## monoclinic HfO2, Sn–Y complex (Sn_Hf–Y_Hf), charge 0, spin 1/2, about C1 symmetry, nucleus: Hf with 7 O at 2.00 to 2.32 Å, 2.16 Å from the atom with the most spin
hybrid DFT (HSE06) results
remark: the isotropic part lacks core polarization
principal ¹⁷⁷Hf hyperfine value (smallest in size): -22.6 MHz
principal ¹⁷⁷Hf hyperfine value (middle in size): -25.0 MHz
principal ¹⁷⁷Hf hyperfine value (largest in size): -26.5 MHz